Simulation summary

| crystal | space group | functional | result |
|---|---|---|---|
| C7H11N3O5 | P21 | r²SCAN+rVV10 | V/N 8 Å3/atom |
| Cu₃GaZn₃ | Cmmm | r2SCAN | number of electrons in occupied 3d states per Cu atom 9.8; EF-referenced center of mass of the occupied Cu 3d partial DOS -3.57 eV; number of electrons in occupied 3d states per Zn atom 10; EF-referenced center of mass of the occupied Zn 3d partial DOS -7.69 eV; number of electrons in occupied 4s states per Ga atom 1.5; EF-referenced center of mass of the occupied Ga 4s partial DOS -7.01 eV |
| C₆H₅O₇PSSn₂ | P1̄ | r²SCAN+rVV10 | bulk elastic modulus 24 GPa |
| Fe2InBr6Cl2 | P1 | r²SCAN+U+rVV10 | E_f -0.8 eV per atom |
| CsInS₂ | C2/c | r²SCAN+rVV10 | number of electrons in occupied 5p states per Cs atom 6.0; VBM-referenced center of mass of the occupied Cs 5p partial DOS -7.30 eV; number of electrons in occupied 5s states per In atom 0.9; VBM-referenced center of mass of the occupied In 5s partial DOS -5.60 eV; number of electrons in occupied 5p states per In atom 1.6; number of electrons in occupied 3p states per S atom 4.9 |
| Ba₆Ge₂Sn | Immm | r2SCAN | E_f -0.6 eV per atom |
| Ca₆GeIn₅ | Cmmm | r2SCAN | number of electrons in occupied 5s states per In atom 1.6; EF-referenced center of mass of the occupied In 5s partial DOS -5.32 eV; number of electrons in occupied 5p states per In atom 2.7; EF-referenced center of mass of the occupied In 5p partial DOS -1.66 eV; number of electrons in occupied 4s states per Ge atom 1.7; EF-referenced center of mass of the occupied Ge 4s partial DOS -8.00 eV |
| Fe₃Ti₂V | P4/mmm | r2SCAN | real permittivity ε′ at 633 nm 1.4; ε″(633 nm) 19 |